First-principles data

* MgRuCoGe(110) (space group F-43m), 14.6 Å thick layer: r2SCAN+rVV10 work function 4.31 eV